First-principles data

Q: What does PBEsol ΔSCF on r2SCAN+rVV10 geometries give for a surface Hf atom (bonded to 6 O; 0.8 Å below the adsorbate-free surface's top heavy atom) beside intact adsorbed RuCp2 on bare m-HfO2(001) surface (coverage 0.95 × 10¹⁴ cm⁻²) (remark: its lab check passed, but had no case like this; the surface is metastable, as it has a lower form; a bond of the surface opens; less sure for a transition metal in a compound)?
A: The Hf 4f7/2 CLS relative to the substrate component is -0.23 eV.